Within r2SCAN+rVV10, the GaP (110) [F-43m]/AlNbO4 (20-1) [C2/m] interface is found to have a work of separation W_sep of 0.368 J/m^2, a minimum interfacial distance of 2.07 Å and an interfacial dipole of 0.760 eV.

the IrO2 (110) [P42/mnm]/LiBr (100) [Fm-3m] interface was studied in r2SCAN+rVV10 (remark: this method failed a lab check: work of separation), where its work of separation W_sep equals 1.07 J/m^2.

the Pd2Ge (10-10) [P-62m]/Cu (110) [Fm-3m] interface, coincidence cell 2 was studied in r2SCAN+rVV10, where its work of separation W_sep equals 3.13 J/m^2, its minimum interfacial distance equals 2.45 Å and its ΔΦ (film relative to the substrate) equals 0.142 eV.

Pnma YAlO3(110) on Fm-3m Be2C(111) was studied in r2SCAN+rVV10, where its work of separation W_sep equals 1.29 J/m^2, its minimum interfacial distance equals 1.65 Å and its interfacial dipole equals -1.04 eV.

the WN (0001) [P-6m2]/CaCO3 (0001) [R-3c] interface was studied in r2SCAN+rVV10 (remark: this method failed a lab check: work of separation), where its work of separation W_sep equals 1.65 J/m^2.

Within r2SCAN+rVV10, the Ge2ON2 (100) [Cmc21]/Cu2O (111) [Pn-3m] interface is found to have a work of separation W_sep of 2.10 J/m^2, a minimum interfacial distance of 1.81 Å and an interfacial dipole of 3.26 eV.

Within r2SCAN+rVV10, the BaMoO3 (111) [Pm-3m]/In6WO12 (0001) [R-3] interface (remark: this method failed a lab check: work of separation) is found to have a work of separation W_sep of 2.98 J/m^2.

Within r2SCAN+rVV10, P-62m TaN(10-11) on P4/nmm SnO(001) (remark: this method failed a lab check: work of separation) is found to have a work of separation W_sep of 0.947 J/m^2.

W(110) on ZrO2(100) (polar orthorhombic hafnia structure) was studied in r2SCAN+rVV10 (remark: this method failed a lab check: a work of adhesion's change between two substrates), where its work of separation W_sep equals 2.20 J/m^2, its work of adhesion Wad (at most 2γ_metal) equals 2.20 J/m^2 and its contact angle θ equals 116 deg.

the CrB (010) [Cmcm]/CuS2 (100) [Pa-3] interface was studied in r2SCAN+rVV10, where its work of separation W_sep equals 3.60 J/m^2, its minimum interfacial distance equals 1.99 Å and its ΔΦ (film relative to the substrate) equals -1.00 eV.

the NbN (100) [Fm-3m]/AgGaSe2 (101) [I-42d] interface was studied in r2SCAN+rVV10 (remark: this method failed a lab check: work of separation), where its work of separation W_sep equals 1.14 J/m^2.

Within r2SCAN+rVV10, the CuCrO2 (11-20) [R-3m]/MoSe2 (0001) [P63/mmc] interface is found to have a work of separation W_sep of 0.562 J/m^2, a minimum interfacial distance of 2.81 Å and an interfacial dipole of -0.0402 eV.

Within r2SCAN+rVV10, the SnO (001) [P4/nmm]/PbS (100) [Fm-3m] interface is found to have a work of separation W_sep of 0.321 J/m^2, a minimum interfacial distance of 3.54 Å and an interfacial dipole of -0.0907 eV.

the CaF2 (111) [Fm-3m]/Ge (111) [Fd-3m] interface was studied in r2SCAN+rVV10, where its work of separation W_sep equals 0.366 J/m^2, its minimum interfacial distance equals 3.33 Å and its interfacial dipole equals -0.217 eV.

Within r2SCAN+rVV10, the SrCO3 (001) [Pnma]/MoSe2 (0001) [P63/mmc] interface is found to have a work of separation W_sep of 0.314 J/m^2, a minimum interfacial distance of 3.20 Å and an interfacial dipole of -0.347 eV.

the Gd3NbO7 (100) [Cmcm]/ZrO2 (110) [Fm-3m] interface was studied in r2SCAN+rVV10, where its work of separation W_sep equals 2.02 J/m^2, its minimum interfacial distance equals 2.04 Å and its interfacial dipole equals -1.17 eV.